Computed values

Within r²SCAN+rVV10, tetragonal BeInGaSe4 [I-4] is found to have a magnetization M of 0.00 μ_B/atom. Measurements on CdSe (P63mc) find a band gap of 1.74 eV (300 K). wurtzite cadmium selenide was studied in DFT-HSE06, where its calculated minimum direct band gap equals 1.54 eV. Within r²SCAN+U, orthorhombic Fe2O(SO4)2 [Cmce] is found to have a formation energy from the elements of -1.58 eV/atom. hexagonal Cu5In [P-62m] was studied in DFT-r2SCAN, where its average volume per atom equals 13.0 Å^3/atom.